| compound | case | theory | remark | mean phonon-defect scattering rate from the force-constant change alone (2 THz) [ns⁻¹] | mean phonon-defect scattering rate from the force-constant change alone (3 THz) [ns⁻¹] | mean phonon-defect scattering rate from the force-constant change alone (4 THz) [ns⁻¹] | mean phonon-defect scattering rate from the force-constant change alone (6 THz) [ns⁻¹] | mean phonon-defect scattering rate from the force-constant change alone (8 THz) [ns⁻¹] | mean phonon-defect scattering rate from the force-constant change alone (12 THz) [ns⁻¹] |
|---|---|---|---|---|---|---|---|---|---|
| 4H-silicon carbide | substitutional Al impurity at the C site, 4H, C(h) site, charge state +1, 2 unpaired electrons, free-carrier scattering neglected, defect concentration 1×10²⁰ cm⁻³ | PBEsol (partly with r²SCAN force constants) + T-matrix and Boltzmann transport | the same calculation in r2SCAN missed its lab check on dopants that give free carriers; the defect's scattering is probably a little low; leaves out scattering by the defect's spin or reorientation; from a small supercell, whose images affect the defect strongly; sensitive to a small gap between the defect's levels | 1.3 | 8.0 | 42 | 250 | 220 | 130 |